Simulation summary

crystal & symmetry & case & method & remark & result \\
\hline
Ge2 Mg1 Sn1 Te5 & P3m1, trigonal & - & LDA & doubtful: it includes the strain energy of another functional's geometry & formation energy per atom -0.23 eV atom⁻¹ \\
C2 Co1 Mn1 O6 & R$\bar{3}$, rhombohedral & -2.25% biaxial strain in the (0001) plane, other dimensions held & PBE & - & net magnetic moment μ 0.20 μ_B/atom \\
Ba3 O9 V2 Zn1 & P$\bar{3}$m1, trigonal & - & PBE+U & - & net magnetic moment μ 0.00 μ_B/atom \\
Ge1 Si1 Ta1 & Fdd2, orthorhombic & +1.5% uniaxial strain along [100] & SCAN & - & DOS within ~0.2 eV of E$_{F}$ 0.282 states/eV per atom \\